First-principles data

| Formula | Case | Functional | Remark | Ga 1s BE shift (initial state only) vs. mean Ga BE of the defect-free film [eV] | Ga 1s BE shift (initial state only, same atom, defective minus pristine) [eV] |
|---|---|---|---|---|---|
| gallium zinc oxide (amorphous, 5 Ga per 1 Zn) | Ga atom (bonded to 5 O; 3.96 Å from the defect) at an O vacancy with one H 2.2 Å away (charge -1; as H on metal; the missing O was bonded to 2 Ga and 1 Zn; the metals nearest to the vacant site are Ga at 1.6 Å, Ga at 1.7 Å, Zn at 2.4 Å, Ga at 3.0 Å and Ga at 3.1 Å) | r2SCAN | not checked against measurements; a learned potential made the glass; metals trap two of the electrons; without the cell's charged background, about 0.2 eV higher per unit of positive charge; with the core hole its sign may differ | -0.22 | -0.06 |